Calculated properties

With Boltzmann equation in r2SCAN+rVV10, we obtain for Ag$_2$SnSe$_2$S in #36 a mean fractional phonon linewidth ⟨Γ/ω⟩ at T = 300 K from vdW-corrected r²SCAN of 12.1 %.
With Boltzmann equation in r2SCAN+rVV10, we obtain for SbAsTe3 in R3m (remark: relaxed again to a volume 9% larger than its try's) a mean fractional phonon linewidth ⟨Γ/ω⟩ at T = 300 K from vdW-corrected r²SCAN of 12.9 %.